Calculated properties

one Na atom on free-standing monolayer 1H-MoS2 with one S vacancy in the upper face | r2SCAN+rVV10 (remark: this method missed its lab check) | E$_{ads}$ at the most favorable site, referenced to the isolated atom, positive for binding: 2.54 eV | transition-state energy for penetration relative to the free atom: 5.16 eV | most favourable site energy per Na atom relative to bulk Na: -1.41 eV | energy at the through-sheet saddle point with respect to bulk sodium: 6.29 eV | ΔE at the most stable site, relative to an adatom on the defect-free sheet: -1.05 eV | ΔE$_{TS}$ for passing through the sheet (ref. adatom on pristine sheet): 6.65 eV
one Zn atom on free-standing graphene with a divacancy whose 4 rim atoms are replaced by O | RPBE on r2SCAN+rVV10 geometries (remark: the same calculation in r2SCAN+rVV10 missed its lab check) | E$_{ads}$ at the most favorable site, referenced to the isolated atom, positive for binding: -0.12 eV | transition-state energy for penetration relative to the free atom: 3.97 eV | ΔE at the most stable site, relative to an adatom on the defect-free sheet: 0.02 eV | ΔE$_{TS}$ for passing through the sheet (ref. adatom on pristine sheet): 3.87 eV
one iridium atom on free-standing monolayer 1H-TaS$_{2}$ with oxygen in place of one sulfur of the upper face | rev-vdW-DF2 (remark: the same calculation in r2SCAN+rVV10 missed its lab check) | E$_{ads}$ at the most favorable site, referenced to the isolated atom, positive for binding: 6.96 eV | transition-state energy for penetration relative to the free atom: -3.70 eV | most favourable site energy per Ir atom relative to bulk Ir: 0.76 eV | energy at the through-sheet saddle point with respect to bulk iridium: 4.01 eV | ΔE at the most stable site, relative to an adatom on the defect-free sheet: -1.27 eV | ΔE$_{TS}$ for passing through the sheet (ref. adatom on pristine sheet): 1.99 eV
lone calcium atom on a free-standing one-layer 1H-MoS$_{2}$ membrane with one vacant S column (two S atoms missing) | rev-vdW-DF2 on r2SCAN+rVV10 geometries (remark: the same calculation in r2SCAN+rVV10 missed its lab check) | E$_{ads}$ at the most favorable site, referenced to the isolated atom, positive for binding: 3.39 eV | transition-state energy for penetration relative to the free atom: 2.40 eV | ΔE at the most stable site, relative to an adatom on the defect-free sheet: -2.04 eV | ΔE$_{TS}$ for passing through the sheet (ref. adatom on pristine sheet): 3.75 eV
cubic Cu (space group Fm$\bar{3}$m), F_Cu–P_Cu defect pair, supercell of 108 sites, pair distance 3.93 Å, ideal sites 4.37 Å apart, 2 shared host neighbours | r2SCAN (remark: this method missed its lab check on indium's pairs in Cu and Ag) | binding energy (positive for attraction): -0.010 eV
one Sc atom adsorbed on freestanding graphene with an SW defect | r2SCAN+rVV10 (remark: this method missed its lab check) | E$_{ads}$ at the most favorable site, referenced to the isolated atom, positive for binding: 3.16 eV | transition-state energy for penetration relative to the free atom: 1.34 eV | most favourable site energy per Sc atom relative to bulk Sc: 1.04 eV | energy at the through-sheet saddle point with respect to bulk scandium: 5.54 eV | ΔE at the most stable site, relative to an adatom on the defect-free sheet: -1.60 eV | ΔE$_{TS}$ for passing through the sheet (ref. adatom on pristine sheet): 2.90 eV
one Au atom on free-standing monolayer h-BN with a 21.8° tilt boundary of pentagons and heptagons, with N-N bonds | rev-vdW-DF2 on r2SCAN+rVV10 geometries (remark: the same calculation in r2SCAN+rVV10 missed its lab check) | E$_{ads}$ at the most favorable site, referenced to the isolated atom, positive for binding: 0.53 eV | transition-state energy for penetration relative to the free atom: 3.29 eV | ΔE at the most stable site, relative to an adatom on the defect-free sheet: -0.16 eV | ΔE$_{TS}$ for passing through the sheet (ref. adatom on pristine sheet): 3.66 eV
one Re atom on free-standing pristine monolayer 1T-HfSe2 | rev-vdW-DF2 on r2SCAN+rVV10 geometries (remark: the same calculation in r2SCAN+rVV10 missed its lab check; may not be converged; a second code binds it more weakly) | E$_{ads}$ at the most favorable site, referenced to the isolated atom, positive for binding: 4.23 eV | transition-state energy for penetration relative to the free atom: -3.09 eV
lone vanadium atom on a free-standing one-layer 1T-SnS$_{2}$ membrane with two S vacancies, one in each face and as near each other as possible | rev-vdW-DF2 on r2SCAN+rVV10 geometries (remark: the same calculation in r2SCAN+rVV10 missed its lab check; a lower state that displaces an atom of the sheet isn't counted) | E$_{ads}$ at the most favorable site, referenced to the isolated atom, positive for binding: 5.64 eV | ΔE at the most stable site, relative to an adatom on the defect-free sheet: -0.60 eV
single Na atom on free-standing graphene with a C monovacancy | rev-vdW-DF2 on r2SCAN+rVV10 geometries (remark: the same calculation in r2SCAN+rVV10 missed its lab check) | E$_{ads}$ at the most favorable site, referenced to the isolated atom, positive for binding: 2.10 eV | transition-state energy for penetration relative to the free atom: 3.65 eV | ΔE at the most stable site, relative to an adatom on the defect-free sheet: -1.39 eV | ΔE$_{TS}$ for passing through the sheet (ref. adatom on pristine sheet): 4.36 eV
isolated Cr atom on defective free-standing ML 1H-MoS$_{2}$ (one V_S, upper S sublayer) | HSE06+rVV10 on r2SCAN+rVV10 geometries (remark: the same calculation in r2SCAN+rVV10 missed its lab check) | E$_{ads}$ at the most favorable site, referenced to the isolated atom, positive for binding: 3.01 eV | transition-state energy for penetration relative to the free atom: 1.45 eV | ΔE at the most stable site, relative to an adatom on the defect-free sheet: -1.80 eV | ΔE$_{TS}$ for passing through the sheet (ref. adatom on pristine sheet): 2.67 eV
Re atom adsorbed on divacancy-defective free-standing graphene | HSE06+rVV10 on r2SCAN+rVV10 geometries (remark: the same calculation in r2SCAN+rVV10 missed its lab check; a second code binds it more weakly) | E$_{ads}$ at the most favorable site, referenced to the isolated atom, positive for binding: 8.18 eV | transition-state energy for penetration relative to the free atom: -6.70 eV
cubic Ir (space group Fm$\bar{3}$m), O–O complex, with each O sitting off-centre in its own Ir vacancy,, 108-site supercell, 3.05 Å apart, on lattice sites 3.85 Å apart, sharing no host neighbours, each O beside 3 Ir | RPBE on rescaled r2SCAN geometries (remark: the same calculation in r2SCAN missed its lab check on indium's pairs in Cu and Ag; may include binding to the vacancy beside O; the interaction reaches far, so further shells and periodic images may matter) | binding energy (positive for attraction): 0.303 eV
Cr single atom on pristine 1T-phase HfSe$_{2}$ monolayer, free-standing | HSE06+rVV10 on r2SCAN+rVV10 geometries (remark: the same calculation in r2SCAN+rVV10 missed its lab check) | E$_{ads}$ at the most favorable site, referenced to the isolated atom, positive for binding: 2.04 eV
CuAl2 (space group I4/mcm), Ti-F pair (Ti on Al's site and interstitial F), θ phase structure, 96-site supercell | r2SCAN (remark: not checked against measurements; the interaction reaches far, so further shells and periodic images may matter) | E$_{b}$ of the most stable configuration found (E$_{b}$ > 0 for attraction): 0.184 eV
isolated Bi atom on defective free-standing ML 1H-MoTe$_{2}$ (one V_Te, upper Te sublayer) | r2SCAN+rVV10 (remark: this method missed its lab check) | E$_{ads}$ at the most favorable site, referenced to the isolated atom, positive for binding: 3.62 eV | transition-state energy for penetration relative to the free atom: 2.13 eV | most favourable site energy per Bi atom relative to bulk Bi: -1.07 eV | energy at the through-sheet saddle point with respect to bulk bismuth: 4.67 eV | ΔE at the most stable site, relative to an adatom on the defect-free sheet: -3.24 eV | ΔE$_{TS}$ for passing through the sheet (ref. adatom on pristine sheet): 2.50 eV